Calculated properties

* ZnMoO₄ (#14): DFT (PBEsol) electron effective mass 2.77 m_e
* ZrTi₂Se₆ (#164): r2SCAN+D3(BJ) lowest optical phonon at the zone centre (negative if imaginary) 23.86 cm⁻¹
* AuCu₅ (#189), same cell size and shape as AuZn₅: PET-OMat-S (machine-learned potential) (remark: without LO-TO splitting) highest zone-center phonon 130 cm-1
* Li₃AgCl₄ (#160), biaxial ε∥ = +2%, (0001) plane: SevenNet-l3i5 (machine-learned potential) volume 23.2 Å³/atom
* Y2ZnTiO6 (R-3): SevenNet-0 (machine-learned potential) (remark: without LO-TO splitting) highest zone-center phonon 688 cm-1
* MgYZn₄ (#191): r2SCAN meta-GGA volume 18.2 Å³/atom
* LaTeF (#194): AM05 bulk modulus 70 GPa
* Cs₃Rb₅Se₄ (#6): HISS+SOC calculated band gap 2.86 eV
* KNaTl₂Cl₄ (#10): HSE06+BSE refractive index at 589 nm with excitons 2.121
* LaAu₂AgGa₂ (#164): AM05 calculated band gap 0.00 eV
* Ti₂Ge₅C₇ (#160), biaxial ε∥ = +2.4%, (0001) plane: PET-OMat-S (machine-learned potential) energy relative to the unstrained cell 16.11 meV/atom, mean in-plane stress, positive in tension 8.059 GPa
* MgZn₈ (#139): HSE06 hybrid DFT formation energy 0.01 eV/atom
* Nb2MoS6 (Cm): rVV10 calculated band gap 0.00 eV
* TiTaNbC₃ (#99), same cell size and shape as VTaNbC₃: r2SCAN meta-GGA resistivity from phonons at 300 K (in the basal plane) 20.64 μΩ cm, resistivity from phonons at 300 K (along c) 18.39 μΩ cm, electron-phonon coupling constant λ 0.696, electrons' mean free path at 300 K 4.872 nm
* Lu₂AsBi (#166), biaxial ε∥ = +2.4%, (0001) plane: DFT (PBEsol) volume 25.8 Å³/atom
* V₂O₅ (#12): DFT (PBEsol) bulk modulus 61 GPa [expt.: V2O5 (Pmmn): bulk modulus 50 GPa]
* H₄PbNCl₃ (#146): DD-RSH-CAM calculated band gap 4.83 eV
* 3R graphite (C), at a pressure of 3 GPa: rev-vdW-DF2 lowest optical phonon at the zone centre (negative if imaginary) 846.0 cm⁻¹
* CoNi₂Ga₃ (#123), at a pressure of 2 GPa: AM05 volume 11.6 Å³/atom
* C15 LaNi₂: r2SCAN meta-GGA (remark: without LO-TO splitting) highest zone-center phonon 215 cm-1
* Cd₄SeO₃ (#8): DFT (PBEsol) density of states within about 0.4 eV of the Fermi level 0.122 states/eV per atom
* SrAg₂Te₂ (#164): DFT (PBEsol) (remark: without LO-TO splitting) highest zone-center phonon 132 cm-1
* BeO₂ (#205), biaxial ε∥ = +1%, (001) plane: DFT (PBEsol) (remark: without LO-TO splitting) highest zone-center phonon 934 cm-1
* SnPtSe₄ (#74): r2SCAN meta-GGA calculated smallest direct gap 0.675 eV